Simulation summary

| Formula | Symmetry | Case | Theory | Remark | Result |
|---|---|---|---|---|---|
| rutile (titanium dioxide) | - | Ti-site Ir, charge +2, spin 3/2, about D2h symmetry, nucleus: Ti with 6 O at 1.86 to 2.06 Å, 3.06 Å from the atom with the most spin, mean of 2 alike | DD-PBE0 on HSE06 geometries | - | spin-up minus spin-down electron count in the atom's Voronoi cell 0.003 electrons |
| Si at the Ru(0001)/TiN(001) coincidence interface | - | one impurity atom per 1.01 nm², near-coincidence match of 16:11 surface cells, in-plane rotation 4.3°, misfit accommodated by straining TiN 3.1% and -0.2% | PBEsol | the same calculation in r2SCAN missed its lab check; an idealized interface, with no sites tried inside the TiN | Rice-Wang strengthening energy per solute atom (positive = strengthening, negative = embrittling), solute remaining on the Ru surface 0.01 eV |
| fluorinated bixbyite In$_2$O$_3$(111), F areal density 3.4 × 10¹⁴ cm⁻² | - | ligand transfer F* + Ga(NMe2)3 → NMe2* + GaF(NMe2)2, which hands NMe2 to a top In atom (originally bonded to 3 O and 3 F), 1.78 nm² surface cell | RPBE//r2SCAN+rVV10 | not checked against measurements; the reagent may bind far more strongly at the surface's O | ΔE$_{ads}$ before reaction (negative if bound) -0.40 eV |
| carbon | #227 | substitutional B dopant adjacent to a substitutional O dopant, charge -2, spin 1/2, about C1 symmetry, nucleus: C with 4 C at 1.53 to 1.55 Å, 2.33 Å from the atom with the most spin, the lower in isotropic coupling's size of 2 such | PBEsol on HSE06 geometries | - | ¹³C isotropic hyperfine parameter a$_{iso}$ 33.7 MHz; ¹³C anisotropic hyperfine parameter b (A∥ = a + 2b) 2.53 MHz; spin-up minus spin-down electron count in the atom's Voronoi cell 0.026 electrons |
| β-gallium oxide | #12 | Ga-site Tc, charge +1, spin 3/2, on the Ga site with 6 O at a mean 2.00 Å, about Cs symmetry, nucleus: Ga with 4 O at 1.82 to 1.86 Å, 3.38 Å from the atom with the most spin, mean of 2 alike, the higher in isotropic coupling's size of 2 such | PBEsol on HSE06 geometries | the isotropic part lacks core polarization | Fermi contact term for ⁶⁹Ga 23.4 MHz; ⁶⁹Ga anisotropic hyperfine parameter b (A∥ = a + 2b) 1.44 MHz |
| Al_Ni at the Si-terminated NiSi$_2$(111)/Ta-terminated WC-type TaN(0001) coincidence interface | - | one impurity atom per 0.88 nm², near-coincidence match of 7:12 surface cells, in-plane rotation 10.9°, misfit accommodated by straining TaN -1% and -1% | r2SCAN | this method missed its lab check; an idealized interface, with no sites tried inside the TaN; the host has moments that may be an artifact; the conductor would break within itself first | Rice-Wang strengthening energy per solute atom (positive = strengthening, negative = embrittling), solute remaining on the NiSi$_2$ surface 0.37 eV; change in ideal work of separation per unit area on solute segregation, solute remaining on the NiSi$_2$ surface 0.07 J m⁻² |
| amorphous SiO2 with 4.1 OH per nm² | - | band of the antisymmetric C-H stretch of CH3 bonded to O (6 modes per cell) at the reacting site after the step O-H* + Si(nPr)(OMe)3 → O-Si(OMe)3* + C3H8, 1.5 nm² cell | r2SCAN+rVV10 | one small patch, and a learned potential made the glass; the product may have lower forms | bond length averaged over the stretching bonds 1.092 Å; interatomic force constant along the bond axis, from the Cartesian Hessian 30.2 eV/Å² |
| SiO$_2$-covered Si(111) | - | Si atom (bonded to 4 O at 1.59 to 1.64 Å; 4.0 Å from the defect's centre; 2.2 Å into the amorphous SiO2 from the interface) at an O dangling bond (backed by one Si) (charge 0; spin moment 1 μB; 4.2 Å into the amorphous SiO2 from the interface) in a stack | PBEsol ΔSCF on HSE06 geometries | atoms' shifts narrowly missed their lab check; one small model of the interface; the mean of any spin-split line; atoms move off their sites; the defect has rebonded away from its first site; the frozen core made Si's shifts 12% too large in test molecules | Si 2p chemical shift relative to the same atom in the absence of the defect 0.22 eV |
| clean Co(0001) | - | reaction NMe2* → NMe* + CH3* (ligand's decomposition on a metal; following HNMe2 → NMe2* + H), 0.84 nm² surface cell | transition-state theory on r2SCAN+rVV10 | not checked against measurements | log10 of the rate coefficient for crossing the barrier, in s⁻¹, at 100 °C -5.0; log10 of the rate coefficient for crossing the barrier, in s⁻¹, at 200 °C -1.1; log10 of the rate coefficient for crossing the barrier, in s⁻¹, at 300 °C 1.4; log10 of the rate coefficient for crossing the barrier, in s⁻¹, at 400 °C 3.2 |
| niobium nitride | #225 | sheared along [1-10] on the (110) plane with hydrostatic pressure held at 8 GPa, remaining stresses relaxed, stress and strain referenced to the hydrostatically compressed crystal | r2SCAN | in r2SCAN the structure is unstable, or nearly so, even before it's strained | shortest interatomic distance d(Nb–N) at the highest stress for pairs that were neighbours before straining 2.08 Å; largest separation of initially neighbouring niobium and nitrogen atoms at the highest stress reached 2.44 Å |
| H$_3$PO$_4$-assisted hydrolysis of the Si–O bond in the SiO$_2$ cluster model Si(OSiH$_3$)(OH)$_2$-OH in aqueous solution | - | 3 additional explicit water molecules, 1 M etchant, associative mechanism | LC-ωPBE-D3(BJ)/SMD//B3LYP-D4 | this method missed its lab check | activation free energy at 25 °C (largest rise from the reactants or any earlier minimum) 77.0 kJ/mol; common logarithm of the transition-state theory (TST) rate per bond per second in 1 molar etchant at 25 °C -0.7 |
| Rh(111) with adsorbed Rh(CH$_2$CHCH$_2$)$_3$ | - | - | r2SCAN+rVV10//rev-vdW-DF2 | the same calculation in rev-vdW-DF2 missed its lab check; the slab's lower magnetic state isn't used | adsorption energy E$_{ads}$ (negative = bound) -2.25 eV |
| cubic boron nitride | - | H interstitial, spin-polarized, total moment 1 μB at charge state 0 and 0 μB at charge state -1, not the lowest-energy structure but a metastable one at charge state 0 | r2SCAN | such barriers missed their lab check, and real ones can be far lower | classical electron trapping barrier from configuration-coordinate potential energy curves, defect charge 0 before capture 0.47 eV; Marcus electron-capture barrier, q = 0 0.04 eV; hole capture barrier from Marcus theory (initial charge state -1) 0.60 eV |
| Rh in place of one Si atom 3.2 Å below the Si-terminated Mo3Si(110) surface | - | - | rev-vdW-DF2 | this method missed its lab check on pure metals | E$_{sub}$ (Rh replacing Si, solid Rh and Si as references) 1.15 eV |
| silicon | - | substitutional Au dopant adjacent to a Li interstitial, charge -1, spin 1/2, about C1 symmetry, nucleus: Si with 3 Si at 2.32 to 2.36 Å, 1 Au at 2.41 Å and 1 Li at 2.69 Å, 3.81 Å from the atom with the most spin | r2SCAN on HSE06 geometries | - | spin-up minus spin-down electron count in the atom's Voronoi cell 0.066 electrons |
| reaction N2H4* → 2 NH2* on Mo(321) precovered with 1.2 PhEt per nm² | - | 1.67 nm² cell, PhEt: ethylbenzene | optB88-vdW//rev-vdW-DF2 | the same calculation in rev-vdW-DF2 missed its lab check on clean surfaces' barriers; any barrier to entering the layer is left out | transition-state energy relative to the gas-phase reactant -1.63 eV |
| hydrogen-terminated germanium (111) with one hydrogen atom on every surface atom | - | band of the symmetric C-H stretch of CH3 bonded to Si (3 modes per cell) at the reacting site after the step Ge-H* + SiMe3(NMe2) → Ge-SiMe3* + HNMe2, cell area 1.2 nm² | rev-vdW-DF2 | the product may have lower forms | bond length averaged over the stretching bonds 1.103 Å |
| reaction of Pt(CH$_3$)$_2$(CO)$_2$ with CH$_3$OH to form Pt(CH$_3$O)(CH$_3$)(CO)$_2$ and CH$_4$ in the gas phase | - | - | ωB97X-D3(BJ) | - | singlet TS entropy relative to isolated reactants (T = 298 K, p = 1 bar) -171.5 J/(mol K); ZPE(TS) − ΣZPE(isolated reactants) for the singlet path -9.1 kJ/mol |
| Co atom dissolved interstitially in amorphous Y$_2$Si$_2$O$_7$ | - | ground-state site in each structural model, averaged over models | HSE06 on r2SCAN geometries | not checked against measurements; a learned potential made the glass | (3+/2+) triple donor level above the valence band 0.77 eV; (2+/+) double donor level above the valence band 3.80 eV; (+/−) transition level above the valence band 4.51 eV |
| Zn$_2$SnO$_4$ (P$_{4122}$) doped with In on 3.12% of the Zn sites (7.7×10²⁰ cm⁻³) | - | periodically repeated neutral dopants, site with 6 O neighbors and point symmetry 2, r2SCAN lattice constants of the pristine host, no SOC | LAK on r2SCAN geometries | the same calculation in HSE06 missed its lab check; another form is close in energy, and other methods may prefer it | optical effective mass along the c axis (undoped host, rigid bands, same electron concentration) 0.403 m₀; conductivity effective mass perpendicular to c (pristine host, rigid-band model, same electron density) 0.398 m₀ |
| Al(CH3CH(CH2)CH3)2(dmap) adsorbed on Al-terminated NiAl(100) | - | dmap: 1-dimethylamino-2-propoxide | r2SCAN+rVV10//rev-vdW-DF2 | the same calculation in rev-vdW-DF2 missed its lab check on binding energies | harmonic Gibbs free energy of adsorption at 10 Pa and 200 °C -1.23 eV; harmonic Gibbs free energy of adsorption at 10 Pa and 300 °C -0.91 eV; harmonic Gibbs free energy of adsorption at 10 Pa and 400 °C -0.59 eV |
| disilicon dinitride oxide | #36 | Si-site B adjacent to an O vacancy, ground-state structure at each charge state q | HSE06 | not checked against measurements | V$_{rel}$ (q = 0) -4.0 Å3 |
| Zn at the Ru(0001)/Ti(0001) coincidence interface | - | 1 solute per 1.01 nm², 16:13 surface unit cell match, twist angle 13.9°, Ti strain 2.2% and 2.2% | r2SCAN | not checked against measurements; an idealized interface, with no sites tried inside the Ti; the conductor would break within itself first | E$_{seg}$,FS (solute, bulk Ru substitutional site to Ru fracture surface, negative if bound) -1.27 eV |
| the reaction TaH3Cp2(g) + 2 SiH4(g) → TaSi2(s) + 5 C2H2(g) + 11/2 H2(g) | - | - | CCSD(T) with measured sublimation enthalpies and rev-vdW-DF2's formation energy of the solid | - | Δ$_r$H(298 K) 8.34 eV |